Simulation summary

Formula, Space group, Case, Method, Result
Pt₃Se₄Te₂, #156, "ultrathin sheet, layer count 1", PBE+D3(BJ), average nearest-neighbor distance 2.579 angstrom; geometric thickness (center to center of the outermost atoms) 12.60 angstrom; lattice parameter a 3.854 angstrom
Y₂Mn₂AlSb(010) slab, #38, 7.9 Å thin film, DFT (PBEsol), average nearest-neighbor distance 2.624 angstrom; z_max − z_min of the slab's atomic positions 6.321 angstrom; separation of the closest pair of atoms 2.178 angstrom
lutetium(III) selenide (Lu₂Se₃), #71, "(010) facet, 8.3 Å thin film", r2SCAN meta-GGA, average nearest-neighbor distance 2.730 angstrom; z_max − z_min of the slab's atomic positions 6.439 angstrom; separation of the closest pair of atoms 2.660 angstrom
Ti₂Ga(101̄0) slab, #194, 15.5 Å thin film, DFT (PBEsol), average nearest-neighbor distance 2.593 angstrom; z_max − z_min of the slab's atomic positions 14.24 angstrom; separation of the closest pair of atoms 2.549 angstrom
ordered Mg₀.₅Zn₀.₅O, -, "thin film exposing the (001) face, approximately 9 Å thick, {100} in cubic notation, with copper replacing the outermost zinc", DFT (PBE), average nearest-neighbor distance 2.117 angstrom; geometric thickness (center to center of the outermost atoms) 6.599 angstrom; distance from a substituted site to the nearest host atom in the film 2.142 angstrom
InGaAlSb₃(010) slab, #8, 13.3 Å thin film, DFT (PBEsol), average nearest-neighbor distance 2.675 angstrom; z_max − z_min of the slab's atomic positions 11.70 angstrom; separation of the closest pair of atoms 2.634 angstrom
ordered Mg₀.₂₅Cd₀.₇₅O(010) slab, #38, 13.0 Å thin film, DFT (PBEsol), average nearest-neighbor distance 2.056 angstrom; z_max − z_min of the slab's atomic positions 11.59 angstrom; separation of the closest pair of atoms 1.959 angstrom
strontianite (strontium carbonate), #62, "(001) facet, 8.5 Å thin film", DFT (PBE), average nearest-neighbor distance 1.542 angstrom; z_max − z_min of the slab's atomic positions 7.088 angstrom; separation of the closest pair of atoms 1.283 angstrom
CoFe(010) slab, #11, 12.0 Å thin film, DFT (PBE), average nearest-neighbor distance 2.409 angstrom; z_max − z_min of the slab's atomic positions 10.04 angstrom; separation of the closest pair of atoms 2.375 angstrom
TiSn₂SSe₅, #8, "ultrathin sheet, layer count 1", PBE+D3(BJ), average nearest-neighbor distance 2.598 angstrom; geometric thickness (center to center of the outermost atoms) 3.214 angstrom; lattice parameter a 3.648 angstrom; length of lattice vector b 19.64 angstrom
wurtzite cuprous chloride(101̄0) slab, -, 6.4 Å thin film, DFT (PBEsol), average nearest-neighbor distance 2.224 angstrom; z_max − z_min of the slab's atomic positions 4.625 angstrom; separation of the closest pair of atoms 2.217 angstrom
BaSi2, P6/mmm, "(11-20) surface, 10.3 Å film", DFT (PBEsol), average nearest-neighbor distance 2.721 angstrom; z_max − z_min of the slab's atomic positions 8.728 angstrom; separation of the closest pair of atoms 2.359 angstrom
Cd₂HgS₂Te(112̄0) slab, #156, 6.4 Å thin film, r2SCAN meta-GGA, average nearest-neighbor distance 2.558 angstrom; z_max − z_min of the slab's atomic positions 5.204 angstrom; separation of the closest pair of atoms 2.478 angstrom
CuPt-ordered Ga₀.₅Al₀.₅As(112̄0) slab, #160, 6.0 Å thin film, DFT (PBEsol), average nearest-neighbor distance 2.442 angstrom; z_max − z_min of the slab's atomic positions 4.478 angstrom; separation of the closest pair of atoms 2.425 angstrom
LuAuSn(110) slab, #216, 9.3 Å thin film, DFT (PBEsol), average nearest-neighbor distance 2.803 angstrom; z_max − z_min of the slab's atomic positions 7.361 angstrom; separation of the closest pair of atoms 2.743 angstrom
TaMo₄(010) slab, #69, 4.5 Å thin film, DFT (PBE), average nearest-neighbor distance 2.573 angstrom; z_max − z_min of the slab's atomic positions 2.396 angstrom; separation of the closest pair of atoms 2.503 angstrom